Simulation summary

Within HSE06, a substitutional Sr impurity at the Zr site adjacent to a substitutional Nb impurity at the Zr site (Sr_Zr–Nb_Zr) in m-zirconia (charge -2, spin 1/2, about C1 symmetry, nucleus: Zr with 7 O at 2.06 to 2.27 Å, 3.41 Å from the atom with the most spin) (remark: not checked against measurements) is found to have a quadrupole interaction constant eQV_zz/h for zirconium-91 of -23.5 MHz and a η of 0.10.